DFT results

When a carbon-vacancy complex (CSi–VSi) in Si-I (charge +1, spin 1/2, about C3v symmetry, nucleus: Si with 4 Si at 2.35 to 2.36 Å, 5.55 Å from the atom with the most spin, mean of 3 alike) is calculated with HSE06 (remark: sensitive to the k-mesh; the isotropic part lacks core polarization), the ²⁹Si principal hyperfine coupling constant (smallest in magnitude) is -4.32 MHz, the middle principal silicon-29 HFC value by magnitude is -4.72 MHz and the silicon-29 hyperfine interaction along the principal axis of strongest coupling is -10.3 MHz.